{"compound": "cubic Zn4SeS3", "space_group": "#215", "system": "As_i, an ordered alloy", "method": "DD-RSH-CAM", "distance from the As atom to its nearest neighbour, S (charge +1) [Å]": 2.27, "distance from the As atom to its nearest neighbour, S (charge 0) [Å]": 2.15, "distance from the As atom to its nearest neighbour, S (charge -1) [Å]": 2.22}